Computed values

B3LYP-D4/C-PCM with no outer waters predicts that aqueous [Cr(SO4)(OH)(H2O)4] (octahedral, quartet, ligand bound by 1 sulfuryl O; ligand, in any protonation state: sulfate) has a bond length from Cr to the sulfuryl O of the ligand of 1.960 Å, a bond distance between chromium and the hydroxyl oxygen of 1.868 Å, a d_min(Cr–OH2) of 2.030 Å and a largest Cr–Ow bond distance of 2.076 Å.